First-principles data

According to r²SCAN, the (211) facet of Zr3MgO4N2 (No. 1) has a specific surface energy of 1.48 J m⁻².
At the r²SCAN level, Nb2MnPd (I4/mmm) shows an atomic volume of 16.5 Å³ per atom.
According to r²SCAN, Mo2Sc3LuN6 (No. 21) has a ΔEf of -1.59 eV/atom.
According to r²SCAN, CuLaSrN2 (No. 12) has a magnetic moment per atom of 0.00 μB/atom.
According to r²SCAN, CoCaSiH (No. 129) has an elastic shear modulus of 53 GPa and a Young's modulus of 127 GPa.
According to r2SCAN+U, NiLi5O4 (No. 59) has a ΔEf of -1.78 eV/atom.
At the r²SCAN level, Ti3C (No. 164) shows a crystal density of 4.51 g/cm^3, a formation energy with respect to competing phases of 49 meV atom⁻¹, an atomization energy per atom of 5.93 eV/atom and a N(EF) of 0.68 per eV per atom.
At the r²SCAN level, Al2Mg2O5 (No. 10) shows a theoretical smallest direct gap of 5.67 eV.
At the r2SCAN+rVV10 level, MoNbGaO7 (No. 146) shows a crystal density of 3.40 g/cm^3, a formation energy with respect to competing phases of 85 meV atom⁻¹ and an atomization energy per atom of 5.90 eV/atom.
At the r²SCAN level, strontium indate (No. 63) shows a crystal density of 6.74 g/cm^3 and an atomization energy per atom of 4.77 eV/atom.
At the r²SCAN level, Fe2ScYSi2 (No. 129) shows an atomic volume of 17.1 Å³ per atom.
At the r²SCAN level, Sr2MoOS3 (P4/mmm) (remark: the magnetic order is undecided) shows a magnetic moment per atom of 0.01 μB/atom.